Crystal	Space group	Functional	Volumetric mass density [g/cm³]	E$_{compound}$ − E$_{competing}$ phases [meV atom⁻¹]	Energy of cohesion [eV per atom]	Electronic density of states at the Fermi level N(E$_{F}$) [per eV per atom]
Sn$_{4}$Zr$_{3}$U$_{2}$	P6$_{3}$/mcm	r²SCAN	9.59	25	5.01	0.87